DFT results

According to PBE0, tin substituting for silicon (Sn_Si) in Rb2S3Si (space group C2/m, monoclinic) (1 in 6) has a calculated widest gap in the density of states around EF of 4.395 eV and a calculated energy gap between occupied and unoccupied states of 4.395 eV. At the SCAN level, indium substituting for lead (In_Pb) in litharge (lead monoxide) (1 in 16) shows a net spin magnetization integrated over the cell of 1 Bohr magnetons and a largest atomic spin magnetic moment of 0.240 Bohr magnetons. According to rVV10, Ga3In3LaY2 (space group Amm2, orthorhombic) has a calculated band-gap energy of 0.00 eV. At the DFT-r2SCAN level, an ilmenite-type zinc metagermanate(10-11) slab (4.1 Å film) shows a CBM depth below vacuum of 3.92 eV. According to DFT-r2SCAN, FrRbK2Br3Cl (space group Pm) has a formation energy per atom of -2.09 eV per atom. At the DFT-PBEsol level, HfLa6Sc2 (space group Immm, orthorhombic) shows an average volume per atom of 29.7 Å³/atom. At the DFT-HSE06 level, cadmium substituting for indium (Cd_In) (site 1 of 5) in As7GaIn7Sb (space group Cm, monoclinic) (1 in 14) (remark: doubtful: it includes the strain energy of another functional's geometry) shows an energy of substitution of 1.01 eV. At the DFT-PBEsol level, the neutral ruthenium vacancy (V_Ru) in AlRu2W (space group Fm-3m, cubic) (32-atom cell) shows a density of states within about 0.4 eV of the Fermi energy of 0.868 states/eV per atom. At the DFT-r2SCAN level, nickel substituting for copper (Ni_Cu) in copper(I) tetracyanoborate (CuBC4N4) (space group P-43m, cubic) (1 in 4) shows an a-axis length of 5.380 angstrom, a ⟨d⟩ from the doped site to its 4 NNs of 1.899 angstrom and a ΔV/V (per-atom volumes) of -0.406 %. At the HISS level, a PSe3Sn4(100) slab (space group I4/mmm, tetragonal) (11.6 Å film) shows a calculated band-gap energy of 0.00 eV. According to DFT-r2SCAN, Mg8Nb3O18Ta (space group P3, trigonal) has a formation energy referenced to the P-3c1 phases of Mg4Ta2O9 and Mg4Nb2O9 of -0.171 meV per atom. According to rVV10, W2MoSi5C8 (space group R3m) has a density of states within about 0.4 eV of the Fermi energy of 0.338 states/eV per atom. According to DFT-PBEsol, an AgK2S4V(010) slab (space group Fddd, orthorhombic) (16.1 Å film) has a surface formation energy of 0.25 J m⁻². At the DFT-r2SCAN level, a neutral Nb vacancy (next to 4 Nb and 12 V) in ZrNb3V8 (space group P3m1) (36-atom cell, from the pure elements) shows a defect formation energy of 5.67 eV. At the SG4 level, a neutral Si-on-Mg antisite (7-fold site) in Mg6La2Si3 (space group P31m) (66-atom cell, from the pure elements) (remark: doubtful: it includes the strain energy of another functional's geometry) shows a defect formation energy of 0.81 eV. According to DFT-r2SCAN, InSc2Zr (space group I4/mmm, tetragonal) has a density of states within about 0.2 eV of the Fermi energy of 1.327 states/eV per atom and an average Fermi velocity of 2.195 10⁵ m/s. At the HSE06+D3 level, tellurium substituting for selenium (Te_Se) (site 3 of 3) in GaIn5S3Se3 (space group P3m1, trigonal) (16.7% Te) shows an a-axis length of 3.924 angstrom, a c of 25.19 angstrom, a ⟨d⟩ from the doped site to its 3 NNs of 2.760 angstrom and a ΔV/V (per-atom volumes) of 1.297 %. At the DFT-r2SCAN level, copper substituting for tantalum (Cu_Ta) in beta-NOTa (1 in 8) shows an energy of substitution of 10.14 eV. At the optB86b-vdW level, Rh3NiZn4 (space group P4/mmm) shows a density of states within about 0.4 eV of the Fermi energy of 0.635 states/eV per atom. According to DFT (LDA), a PtRh2Ru(110) slab (space group P4mm, tetragonal) (7.6 Å film) has a density of states within about 0.2 eV of the Fermi energy of 1.553 states/eV per atom. At the r2SCAN+D3(BJ) level, the neutral lithium vacancy (V_Li) in Cl6Li2Te (space group P-31m, trigonal) (27-atom cell) shows an average outward movement of the atoms coordinating the defect site of 0.054 angstrom and a largest host-atom relaxation distance of 0.082 angstrom. According to DFT-r2SCAN, gold substituting for silicon (Au_Si) in pyrite-type N2Si (1 in 8) has an a-axis length of 4.522 angstrom, a ⟨d⟩ from the doped site to its 6 NNs of 2.083 angstrom and a ΔV/V (per-atom volumes) of 5.579 %. At the PET-OMat-S (machine-learned potential) level, the neutral zinc vacancy (V_Zn) (site 2 of 4) in Pd4YZn8 (space group C2/m, monoclinic) (26-atom cell, from the pure elements) shows a defect formation energy of 0.81 eV. According to DFT-PBEsol, an AuCu4(110) slab (space group I4/m, tetragonal) (4.1 Å film) has a calculated band-gap energy of 0.00 eV.